First-principles data

- Cd3ZnS2Te2 in Pm: Stillinger-Weber (force field) (remark: without LO-TO splitting) highest Γ-point phonon frequency 397 cm-1
- HfRuI6 in No. 162: rev-vdW-DF2 (remark: without LO-TO splitting) highest Γ-point phonon frequency 199 cm-1
- Cs2KHfOF5 in No. 107: SevenNet-l3i5+D3(BJ) (machine-learned potential) (remark: without LO-TO splitting) highest Γ-point phonon frequency 748 cm-1
- CSe2 in No. 136: r²SCAN+D3(BJ) (remark: without LO-TO splitting) highest Γ-point phonon frequency 1304 cm-1
- Ni2CoTaO6 in No. 146: PET-OMat-S (machine-learned potential) (remark: without LO-TO splitting) highest Γ-point phonon frequency 740 cm-1
- Mo5Co in No. 12: MACE-MPA-0 (machine-learned potential) (remark: without LO-TO splitting) highest Γ-point phonon frequency 191 cm-1
- Zr2V3Mo2 in R-3m: MACE-MPA-0 (machine-learned potential) (remark: doubtful: it relaxed to a cell whose proportions differ from the given one's by over 8%; without LO-TO splitting) highest Γ-point phonon frequency 216 cm-1
- ScCu4Cd in No. 216: PBEsol (remark: without LO-TO splitting) highest Γ-point phonon frequency 315 cm-1